Computed values

At the DFT-r2SCAN level, monoclinic VCrAs₄ (space group Cm) shows an abs(CQ) for Cr of 9.16 MHz and a maximum chromium nuclear quadrupole resonance (NQR) frequency of 4.65 MHz. At the r2SCAN+U level, trigonal RbInUBr₆ (space group P-31c) shows an abs(CQ) for In of 29.9 MHz, a maximum indium nuclear quadrupole resonance (NQR) frequency of 4.98 MHz, a Br-site Vzz of 8.47 ×10²¹ V/m², a η of the EFG at Br of 0.89, an abs(CQ) for Br of 63.2 MHz and a maximum bromine nuclear quadrupole resonance (NQR) frequency of 35.6 MHz. At the r2SCAN+U level, monoclinic CrMoF₅ (space group P2₁/c) shows an abs(CQ) for Mo of 2.51 MHz and a maximum molybdenum nuclear quadrupole resonance (NQR) frequency of 0.736 MHz. According to r2SCAN+rVV10, hexagonal Ba₅As₃H (space group P6₃/mcm) has an abs(CQ) for H of 0.0024 MHz and a maximum hydrogen nuclear quadrupole resonance (NQR) frequency of 0.0018 MHz. At the r2SCAN+rVV10 level, monoclinic CdSnSbAs (space group Cc) shows an abs(CQ) for Sb of 327 MHz, a maximum antimony nuclear quadrupole resonance (NQR) frequency of 91.6 MHz, an As-site Vzz of -14.5 ×10²¹ V/m², a η of the EFG at As of 0.78, an abs(CQ) for As of 109 MHz and a maximum arsenic nuclear quadrupole resonance (NQR) frequency of 59.6 MHz. According to DFT-r2SCAN, hexagonal Hf₆RuAs₂ (space group P-62m) has an abs(CQ) for As of 22.8 MHz and a maximum arsenic nuclear quadrupole resonance (NQR) frequency of 11.4 MHz. At the r2SCAN+rVV10 level, Cs2AuI6Br (space group I4/mmm) shows an abs(CQ) for Br of 568 MHz and a maximum bromine nuclear quadrupole resonance (NQR) frequency of 284 MHz. At the DFT-r2SCAN level, orthorhombic LaYNiPd (space group Amm2) shows an abs(CQ) for Pd of 132 MHz and a maximum palladium nuclear quadrupole resonance (NQR) frequency of 38.0 MHz. At the r2SCAN+U level, BiPuO4 (space group I41/amd) shows an abs(CQ) for O of 0.920 MHz and a maximum oxygen nuclear quadrupole resonance (NQR) frequency of 0.263 MHz. At the r2SCAN+U level, monoclinic Mg₂CrSbO₆ (space group P2₁/m) shows an abs(CQ) for Sb of 207 MHz and a maximum antimony nuclear quadrupole resonance (NQR) frequency of 61.2 MHz. According to r2SCAN+U, orthorhombic AlMoO₄ (space group Cmmm) has an abs(CQ) for Mo of 1.16 MHz and a maximum molybdenum nuclear quadrupole resonance (NQR) frequency of 0.348 MHz. At the DFT-r2SCAN level, HfS (space group I41md) shows an abs(CQ) for S of 3.11 MHz and a maximum sulfur nuclear quadrupole resonance (NQR) frequency of 1.65 MHz.